formula  space group  theory  dNN(Cu–Cu) [Å]  dNN(Pt–Cu) [Å]  dNN(Y–Cu) [Å]  dNN(Y–Pt) [Å]
Y4PtCu3  Pmm2, No. 25  r2SCAN  2.65  2.75  2.86  2.91